| formula | symmetry | system | theory | remark | volume change per Se atom (from the pure host) [Å³] |
|---|---|---|---|---|---|
| Ge | Fd-3m | ordered alloy with Se on 1 of 16 Ge sites, neutral Ge15Se cell of symmetry F-43m | DFT-r2SCAN | good to about 1 Å³ | 12.2 |